Computed values

1. PtSnTe4, 2D sheet, both in-plane lattice constants changed by +1.2%: RPBE energy relative to the unstrained cell 2.779 meV/atom, mean in-plane stress, positive in tension 0.734 N/m
2. ordered InP0.8As0.2 (space group I-4m2), -1.5% isotropic strain within the (001) plane: GFN1-xTB (tight binding) energy relative to the unstrained cell 2.836 meV/atom, mean in-plane stress, positive in tension -1.122 GPa
3. ordered Hf0.2Zr0.8O2 (space group I4/m), +0.5% isotropic strain within the (100) plane: r2SCAN meta-GGA energy relative to the unstrained cell 0.880 meV/atom, mean in-plane stress, positive in tension 2.539 GPa
4. Bi3S2Sb3SeTe6, 2D sheet, both in-plane lattice constants changed by +0.8%: PBE+D3(BJ) energy relative to the unstrained cell 0.985 meV/atom, mean in-plane stress, positive in tension 0.631 N/m